Calculations on La4Ta2O11 (space group P-1) with SevenNet-l3i5 (machine-learned potential) yield an E_form of -3.32 eV/atom.
With r2SCAN meta-GGA, we obtain for platinum difluoride (space group P42/mnm) (remark: doubtful: a missing or small moment may come from starting with too little spin, or none) a cell volume per atom of 14.0 Å³/atom.
With r2SCAN+D3(BJ)-ATM, we obtain for double perovskite LiLa2TaO6 (at 3 GPa) (remark: doubtful) a harmonic mean of the directional hole effective masses of 1.470 m₀.
With DFT (PBEsol), we obtain for Ru2P2SeS (space group P-1) (P-1 order with 57% unlike pairs) a cell volume per atom of 15.4 Å³/atom.
Calculations on UFe4Si4 (space group I4/m) (+2.4% biaxial strain in the (001) plane) with r2SCAN meta-GGA (remark: not the ground state) yield a N(E) within ~0.2 eV of E_F of 0.760 states/eV per atom, a spin polarisation in the vicinity of the Fermi level of -34.23 % and a maximum atom-resolved spin moment of 2.417 μB.
Calculations on Y2Hf3ScRh6 (space group I4mm) with PET-OMat-S (machine-learned potential) yield an E_form of -0.90 eV/atom.
Calculations on WCo2Ni (space group P4/mmm) (+2.4% uniaxial strain along [001]) with BLYP yield a calculated bandgap energy of 0.00 eV.
Calculations on Dy2Si2O7 (space group C2/m) with MS1 yield a net spin moment of 0.91 μB per atom.